First-principles data

## silver zirconium sulfide AgZr7S14 (P-3)
r²SCAN+rVV10 results
net magnetic moment μ: 0.00 μB/atom

## C2PbSnTi2V (P3m1)
r²SCAN results
remark: the magnetic order is undecided
net magnetic moment μ: 0.05 μB/atom

## lithium vanadium oxide Li5V12O30 (C2/m)
r²SCAN results
remark: the magnetic order is undecided
net magnetic moment μ: 0.11 μB/atom

## Cd2TiSn2O8 (C2/m)
r²SCAN results
net magnetic moment μ: 0.00 μB/atom